DFT results

formula	system	theory	remark	mean N–Al bond distance between adsorbate and surface [Å]	mean Bader charge summed over the atoms of a molecule's largest adsorbed fragment [e]	change in the cell's dipole moment from the uninhibited surface (positive if its positive end points outward) [e Å]
amorphous Al2O3 with 7.2 OH per nm²	full inhibitor layer of N,N-dimethylaniline (bound by PhNMe2 → PhNMe2*), 1.11 nm² cell, 0.9 molecules per nm²	r2SCAN+rVV10	another form might fill its gaps; one patch of a glass that a learned potential made; the slab has a lower form; this layer may not form	2.21	0.03	0.40